copper (space group Fm-3m), ledge along [010] on the (100)-oriented surface, obtained from the unreconstructed stepped (301) surface with single-layer steps and 5.3 Å terraces / RPBE on rescaled PBEsol geometries (remark: such dipoles came out smaller than the few measured ones) / step-induced dipole moment μ per edge repeat (μ > 0 lowers the work function): 0.073 D
NiAl (space group Pm-3m), step along [010] on the Al-ended (100) surface, unreconstructed, one layer high, from the vicinal (501) surface with terraces 14.3 Å wide, second lowest-energy edge termination in PBEsol at midway chemical potentials, whose least coordinated atom is Al with 6 neighbours, with 0.5 more Al atoms per period than the crystal and its terraces would have / r2SCAN+rVV10 on rescaled PBEsol geometries (remark: such dipoles came out smaller than the few measured ones) / step-induced dipole moment μ per edge repeat (μ > 0 lowers the work function): -0.104 D
ruthenium (space group P6_3/mmc), step edge parallel to [1-210] (vicinal tilt toward (10-10)) between (10-11) terraces, monolayer-high step on the unreconstructed (40-43) vicinal surface, 18.2 Å wide terraces with closely spaced top two planes, edge termination second lowest in PBEsol energy, with 6-fold coordinated Ru as its least coordinated atom / GGA-PBEsol (remark: such dipoles came out smaller than the few measured ones) / step-induced dipole moment μ per edge repeat (μ > 0 lowers the work function): 0.307 D
RuAl (space group Pm-3m), step along [011] on the Al-ended (100) surface, unreconstructed, one layer high, from the vicinal (3 -1 1) surface with terraces 6.3 Å wide, lowest-energy edge termination in PBEsol at midway chemical potentials, whose least coordinated atom is Al with 6 neighbours, stoichiometric / GGA-PBEsol (remark: such dipoles came out smaller than the few measured ones) / step-induced dipole moment μ per edge repeat (μ > 0 lowers the work function): -0.679 D
TiN (space group Fm-3m), A step (close-packed, with a square microfacet) on the N-ended (111) surface, unreconstructed, one layer high, from the vicinal (113) surface with terraces 4.3 Å wide, second lowest-energy edge termination in PBEsol at midway chemical potentials, whose least coordinated atom is Ti with 3 neighbours, with 1.3 fewer N atoms per period than the crystal and its terraces would have / GGA-PBEsol (remark: such dipoles came out smaller than the few measured ones) / step-induced dipole moment μ per edge repeat (μ > 0 lowers the work function): 1.429 D
rhodium (space group Fm-3m), {100}-microfaceted close-packed step (A step) on the (111) surface, obtained from the unreconstructed stepped (335) surface with single-layer steps and 8.5 Å terraces / LDA on rescaled PBEsol geometries (remark: such dipoles came out smaller than the few measured ones) / step-induced dipole moment μ per edge repeat (μ > 0 lowers the work function): 0.142 D